Simulation summary

At the PET-MAD-S 1.6 (machine-learned potential) level, CdPbSSe in R3m (remark: without LO-TO splitting) shows a highest zone-center phonon of 207 cm-1.
At the PBE+D4 level, Ga2SeS in P-6m2 shows a calculated smallest direct gap of 1.036 eV.
At the GGA-PBE level, trigonal LaLu2ScO6 in P3m1 shows an electron effective mass of 1.38 m_e.
At the r²SCAN+rVV10 level, ThIrPb in P-62m shows a volume of 23.3 Å³/atom.
At the r²SCAN level, monoclinic HfTiO4 in Pc (remark: doubtful) shows a hole mass (harmonic mean over directions) of 2.866 m_e.
At the GGA-PBEsol level, monoclinic Al2S3 in Cc shows a density of 2.348 g/cm³, a mean distance to the nearest neighbour of 2.226 Å, a lattice constant a of 11.16 Å, a lattice constant b of 6.406 Å, a lattice constant c of 6.976 Å and a β of the conventional cell of 121.6 °. When Al2S3 (wurtzite) is measured, the density is 2550 kg/m³.
At the MACE-MPA-0 (machine-learned potential) level, tetragonal CrTiCN in P4/mmm shows a formation energy of -0.86 eV/atom.
According to HSEsol, tetragonal Ca2HfRuO6 in P4/mmm has a calculated band gap of 0.00 eV.
At the GGA-PBEsol level, orthorhombic SnGeSi2O8 in Imm2 shows a hole mass (harmonic mean over directions) of 1.314 m_e.
According to SevenNet-l3i5 (machine-learned potential), rhombohedral Cs2ZrBr3I3 in R3m has a volume of 43.9 Å³/atom.
According to PBE+D3(BJ), monoclinic HfPtS4 in P2/m has a formation energy of -0.99 eV/atom.
At the MACE-MPA-0 (machine-learned potential) level, rhombohedral CoNi2Cu in R3m shows a bulk modulus of 188 GPa.
At the PET-OMAD-S (machine-learned potential) level, cubic MgAuSn in F-43m (fixed MgCuSn cell) shows a longitudinal speed of sound in a polycrystal of 4.335 km/s, a transverse speed of sound in a polycrystal of 1.978 km/s and an elastic Debye temperature of 247.2 K.
According to PBE+D3(BJ), tetragonal CuSe3 in P4/mmm (remark: without LO-TO splitting) has a highest zone-center phonon of 290 cm-1.
According to GGA-PBEsol, trigonal InGaNAs in P3m1 (+2.4% uniaxial deformation along [11-20]) has a density of states within about 0.2 eV of the Fermi level of 0.120 states/eV per atom, an energy relative to the unstrained cell of 2.558 meV/atom and a uniaxial stress, positive in tension of 1.956 GPa.
According to PBE0@PBE, rhombohedral AlInO3 in R-3c has a calculated smallest direct gap of 4.181 eV.